1T-SnSe2 / r²SCAN / r2SCAN gap without the coupling 0.92 eV [experiment: band gap 1.03 eV]
C15H11NO2S6 (P-1) / r²SCAN / r2SCAN gap without the coupling 1.77 eV
SrLaCuTe2S (Cmcm) / r²SCAN / r2SCAN gap without the coupling 0.99 eV
Li5CoCl8 (Cmmm) / r²SCAN / r2SCAN gap without the coupling 2.06 eV
ordered CuIn0.5Al0.5Se2 (I-42m) / r²SCAN / r2SCAN gap without the coupling 0.43 eV
KRaTaS4 (P21/m) / r²SCAN / r2SCAN gap without the coupling 2.94 eV
C5H5BF4KNO (Pbcm) / r²SCAN / r2SCAN gap without the coupling 4.18 eV
BiTaO4 (I41/a) / r²SCAN / r2SCAN gap without the coupling 3.81 eV [experiment: BiTaO4 (phase not stated): band gap 2.7 eV]